When a sheet of PtTe2 (P63mc) (2 layers) is calculated with r²SCAN+D3(BJ), the near-Fermi-level density of states (DOS, window half-width ≈ 0.2 eV) is 0.276 states/eV per atom. We ran r2SCAN meta-GGA on NiRu₄Y₅(101) (#123) (thickness t = 9.9 Å) and found that its near-Fermi-level density of states (DOS, window half-width ≈ 0.2 eV) is 0.729 states/eV per atom. When Rh₃NbTi₂(110) (#123) (thickness t = 6.2 Å) is calculated with r2SCAN meta-GGA, the near-Fermi-level density of states (DOS, window half-width ≈ 0.2 eV) is 0.783 states/eV per atom. We ran r2SCAN meta-GGA on TaHfCN (#166) and found that its near-Fermi-level density of states (DOS, window half-width ≈ 0.2 eV) is 0.275 states/eV per atom. We ran rMS-RPBEl on TiZrN(010) (#59) (thickness t = 10.3 Å) and found that its near-Fermi-level density of states (DOS, window half-width ≈ 0.2 eV) is 0.715 states/eV per atom. When CrW₄Ta₃(110) (#123) (thickness t = 11.1 Å) is calculated with HSE06 hybrid DFT, the near-Fermi-level density of states (DOS, window half-width ≈ 0.2 eV) is 0.561 states/eV per atom. We ran WC on CrBa₃N₃(0001) (#176) (thickness t = 8.1 Å) and found that its near-Fermi-level density of states (DOS, window half-width ≈ 0.2 eV) is 0.395 states/eV per atom. When La₃CSb(10-10) (#194) (thickness t = 6.0 Å) is calculated with r2SCAN meta-GGA, the near-Fermi-level density of states (DOS, window half-width ≈ 0.2 eV) is 1.075 states/eV per atom. We ran r²SCAN+D3(BJ) on Zr₄AsN₂S(11-20) (#187) (thickness t = 8.4 Å) and found that its near-Fermi-level density of states (DOS, window half-width ≈ 0.2 eV) is 0.465 states/eV per atom. When a (10-10)-cut slab of In₃Cu₂RhMg₃ (~13 Å thick, indexed on the ordered crystal's axes, outermost In replaced by Hg) is calculated with AM05, the near-Fermi-level density of states (DOS, window half-width ≈ 0.2 eV) is 0.418 states/eV per atom. We ran HSE12 on a (001)-cut slab of NiMoB₂ (~13 Å thick, indexed on the ordered crystal's axes, outermost Ni replaced by Pt) and found that its near-Fermi-level density of states (DOS, window half-width ≈ 0.2 eV) is 0.212 states/eV per atom. We ran r²SCAN+SOC on Cu₅Ag(010) (#65) (thickness t = 21.9 Å) (remark: doubtful) and found that its near-Fermi-level density of states (DOS, window half-width ≈ 0.2 eV) is 0.248 states/eV per atom. We ran HSE06 hybrid DFT on Nb₂CN (#156) and found that its near-Fermi-level density of states (DOS, window half-width ≈ 0.2 eV) is 0.303 states/eV per atom. When Zn₆HfSc₂(10-10) (#191) (thickness t = 6.4 Å) is calculated with HSE06 hybrid DFT, the near-Fermi-level density of states (DOS, window half-width ≈ 0.2 eV) is 0.692 states/eV per atom. When Ag₂GeTe₃(010) (#44) (thickness t = 13.1 Å) is calculated with DFT (PBEsol), the near-Fermi-level density of states (DOS, window half-width ≈ 0.2 eV) is 0.290 states/eV per atom. When PtSbSe (#156) is calculated with HSE06 hybrid DFT, the near-Fermi-level density of states (DOS, window half-width ≈ 0.2 eV) is 0.340 states/eV per atom and the mean Fermi speed is 8.245 10⁵ m/s. We ran r²SCAN+rVV10 on the (10-10) surface of ScZn2 (P63/mmc) (9.0 Å film) and found that its near-Fermi-level density of states (DOS, window half-width ≈ 0.2 eV) is 0.734 states/eV per atom. We ran r2SCAN meta-GGA on the (311) surface of AuIn2 (Fm-3m) (9.9 Å film) and found that its near-Fermi-level density of states (DOS, window half-width ≈ 0.2 eV) is 0.421 states/eV per atom. We ran r2SCAN meta-GGA on the (010) surface of Ag5Cu4 (Fmmm) (6.1 Å film) (remark: doubtful) and found that its near-Fermi-level density of states (DOS, window half-width ≈ 0.2 eV) is 0.372 states/eV per atom. When a (110)-cut slab of CuSc₂S (~10 Å thick, indexed on the ordered crystal's axes, outermost Sc replaced by Al) is calculated with r2SCAN meta-GGA, the near-Fermi-level density of states (DOS, window half-width ≈ 0.2 eV) is 0.571 states/eV per atom. We ran r2SCAN meta-GGA on IrTiSc(10-10) (#189) (thickness t = 3.8 Å) and found that its near-Fermi-level density of states (DOS, window half-width ≈ 0.2 eV) is 0.853 states/eV per atom. We ran MGGAC on a (110)-cut slab of Al₂Ca₄N (thickness: approx. 8 Å, indexing: ordered cell) and found that its near-Fermi-level density of states (DOS, window half-width ≈ 0.2 eV) is 0.330 states/eV per atom. We ran HSE06 hybrid DFT on Os₂GdSi₂(100) (#139) (thickness t = 8.3 Å) and found that its near-Fermi-level density of states (DOS, window half-width ≈ 0.2 eV) is 0.484 states/eV per atom, its spin polarization ratio near the Fermi energy is 13.32 % and its maximum atom-resolved spin moment is 7.176 μB. We ran r²SCAN+D3(BJ)-ATM on Au₄MgCa₂Sr(10-10) (#166) (thickness t = 4.3 Å) and found that its near-Fermi-level density of states (DOS, window half-width ≈ 0.2 eV) is 0.514 states/eV per atom.